{"compound": "Mg2Zn3S5", "space_group": "R3m", "system": "+2.25% shear strain between [1-100] and [11-20]", "method": "PBEsol+D3", "computed bandgap energy [eV]": 2.5}